Q: What does hybrid DFT (HSE06) give for F on O's site next to Nb on Zr's site in monoclinic ZrO2 (P21/c) (charge +1, spin 1/2, on the O site with 3 Zr at a mean 2.09 Å, about C1 symmetry, nucleus: Zr with 7 O at 2.05 to 2.29 Å, 3.37 Å from the atom with the most spin) (remark: hardly checked against measurements for such a metal; the isotropic part is numerically unsure by about 3 MHz; the isotropic part lacks core polarization)?
A: The principal ⁹¹Zr hyperfine value (smallest in size) is -6.13 MHz, the principal ⁹¹Zr hyperfine value (middle in size) is -6.56 MHz and the principal ⁹¹Zr hyperfine value (largest in size) is -8.20 MHz.

Q: What does DFT (r2SCAN) give for zinc blende AlN with Li on 4.17% of the cation sites and P on 4.17% of the cation sites (stress-free, one quasi-random Al44Li2P2N48 cell) (remark: not checked against measurements)?
A: The energy relative to the wurtzite phase is 77.1 meV per formula unit.

Q: What does r2SCAN-D4//ωB97X-D3(BJ) give for the gas-phase dissociative electron attachment e⁻ + Pt(MeCp)HMe2 → Pt(MeCp)Me2 + H⁻ (remark: not checked against measurements)?
A: The thermochemical threshold energy at 0 K is 2.14 eV.

Q: What does transition-state theory on r2SCAN+rVV10 give for the reaction Cl* + H* → HCl (ligand's removal by adsorbed hydrogen; following HCl → Cl* + H*) on bare Pt(111) surface (surface cell area 1.07 nm²) (remark: not checked against measurements; its electronic state is in doubt; the products lie above the transition state)?
A: The log10 of the rate constant of crossing the barrier in s⁻¹ (from the start of the path, 100 °C) is 1.3, the log10 of the rate constant of crossing the barrier in s⁻¹ (from the start of the path, 200 °C) is 3.9, the log10 of the rate constant of crossing the barrier in s⁻¹ (from the start of the path, 300 °C) is 5.6 and the log10 of the rate constant of crossing the barrier in s⁻¹ (from the start of the path, 400 °C) is 6.8.

Q: What does r2SCAN+rVV10 give for one Kr atom in Al2SiO5 in the amorphous state (at one cell's bottleneck, in a ring of 3 Al, 3 Si and 6 O atoms, centred 2.19 Å from the nearest atom of the undisturbed glass, closest contact Kr to O 2.56 Å, at the transition state) (remark: a learned potential made the glass; bonds of the glass change)?
A: The harmonic wavenumber of the guest with the glass held still (highest mode) is 220 cm-1 and the harmonic wavenumber of the guest with the glass held still (2nd highest mode) is 190 cm-1.

Task: estimate the r2SCAN with HSE06 band edges result for a Sb-for-Zn substitution in zinc-blende ZnS.
Answer: zero phonon line (hole capture at charge 0) 2.20 eV, relaxation energy (hole capture at charge 0) 0.61 eV, mean phonon energy (hole capture at charge 0) 23 meV, lower bound on the Huang Rhys factor (hole capture at charge 0) 26.4, classical barrier to nonradiative capture (hole capture at charge 0) 1.05 eV and emission width at 300 K (hole capture at charge 0) 0.43 eV

Task: estimate the DD-RSH-CAM result for the Ag interstitial in ZnTe (zinc telluride) (remark: a lower state may be missing; the guest may have taken a host atom's site; spin-orbit coupling matters here, and is left out; less sure for a partly filled d or f shell; this method missed its lab check).
Answer: transition level above valence band (+1/-1) 2.32 eV and transition level below conduction band (+1/-1) 0.49 eV

Q: What does r2SCAN+rVV10//rev-vdW-DF2 give for SiN(CH2CH(CH3)(O))(CH3)2* + H* formation from SiHN(CH2CH(CH3)(O))(CH3)2* on a (111)-oriented Ni surface (remark: the same calculation in rev-vdW-DF2 missed its lab check)?
A: The activation barrier from the adsorbed reactant is 0.26 eV.

Q: What does r2SCAN+rVV10//rev-vdW-DF2 give for the loss of one F atom from adsorbed SiCl2F2 to the Si/Ti-terminated Ti5Si3(0001) surface, leaving SiCl2F* and F* (remark: the same calculation in rev-vdW-DF2 missed its lab check; run without spin, with rev-vdW-DF2's change with spin added; the program warned about an electronic state; the barrier may be too low, as DFT didn't follow the whole path; it probably has a faster way to split)?
A: The activation barrier from the adsorbed reactant is 0.23 eV and the energy of the transition state relative to the gas-phase reactant is -2.02 eV.

Task: estimate the hybrid DFT (HSE06) result for the Ir interstitial in GaAs (gallium arsenide) (ground-state configuration in each charge state) (remark: the spin is unsure).
Answer: transition level above valence band (+1/0) 0.48 eV, pressure coefficient of the transition level's height above the valence band (+1/0) -7 meV/GPa and pressure coefficient of the transition level's depth below the conduction band (+1/0) 124 meV/GPa

Q: What does r2SCAN+rVV10 give for the etch step (*Si)2(*SiH)Ge(OH) + H2O(g) + H2O(g) → (*Si)2Ge(OH)2 + *SiH2 + H2O(g) (H2O breaking the Ge-Si dimer bond, with a second H2O as the proton's relay) on (2×1)-reconstructed Si0.5Ge0.5(100) surface with each dimer atom terminated by one hydrogen atom (Ge site with initial bond lengths Ge-O 1.81 Å and Ge-Si 2.40, 2.41, 2.46 Å, breaking the 2.46 Å bond, 1.22 nm² cell) (remark: one random arrangement of the alloy; the saddle may be that of another motion)?
A: The Ge-O distance at the transition state (a bond that the reaction forms) is 1.99 Å, the O-H distance at the transition state (a bond that the reaction forms) is 1.48 Å, the Si-H distance at the transition state (a bond that the reaction forms) is 2.32 Å, the O-H distance at the transition state (a bond that the reaction breaks, shorter of two) is 1.00 Å, the O-H distance at the transition state (a bond that the reaction breaks, longer of two) is 1.04 Å and the Ge-Si distance at the transition state (a bond that the reaction breaks) is 3.66 Å.

Q: What does LAK on r2SCAN geometries give for an O atom (bonded to 4 In; 3.32 Å from the defect) at an O vacancy holding one H (charge +1; as H on metal; the missing O was bonded to 4 In; nearest metals In at 2.2 Å, In at 2.3 Å, In at 2.3 Å, In at 2.6 Å and In at 3.9 Å) in In2O3 in the amorphous state (remark: such values missed their lab check; a learned potential made the glass)?
A: The quadrupole coupling C_Q of ¹⁷O is 2.03 MHz.